Computed values

With r2SCAN, we obtain for interstitial Mn in WO3 (P21/c) a Bader charge of the Mn atom in charge state +4 of 2.00 e, a Bader charge of the Mn atom in charge state +3 of 1.83 e and a Bader charge of the Mn atom in charge state +2 of 1.57 e.

Calculations on interstitial Mn in 2H-MoSe2 (P63/mmc) with r2SCAN+rVV10 yield a Bader charge of the Mn atom in charge state +2 of 1.21 e, a Bader charge of the Mn atom in charge state +1 of 1.11 e and a Bader charge of the Mn atom in charge state -1 of 0.77 e.

With r2SCAN+rVV10, we obtain for Mnᵢ in AlSb a Bader charge of the Mn atom in charge state +2 of 0.81 e and a Bader charge of the Mn atom in charge state +1 of 0.46 e.

With r2SCAN+rVV10, we obtain for Mnᵢ in In₄AsP₃ (P4̄3m) (alloy with an ordered atomic arrangement) a Bader charge of the Mn atom in charge state +2 of 0.97 e.